Simulation summary

When rhombohedral perovskite cesium germanium iodide is calculated with r²SCAN+rVV10, the low-frequency dielectric constant is 17.0. When Lu3GaO6 [Cmc21] is calculated with DFT-LDA, the low-frequency dielectric constant is 13.4. We ran r2SCAN meta-GGA on Li6MgMoO6F2 [Fm-3m] and found that its low-frequency dielectric constant is 17.0. We ran r2SCAN meta-GGA on Ag2GeS3 [Cmc21] and found that its low-frequency dielectric constant is 10.3. When Cs3Au3Sb2 [R-3m] is calculated with r2SCAN meta-GGA, the low-frequency dielectric constant is 14.4. When Ga(SO4)F [Cm] is calculated with r²SCAN+rVV10, the low-frequency dielectric constant is 5.3. When cadmium hexafluorozirconate [R-3] is calculated with r²SCAN+U, the low-frequency dielectric constant is 6.3. We ran PBEsol+U on Li2FeO3 [Cc] and found that its low-frequency dielectric constant is 32.4.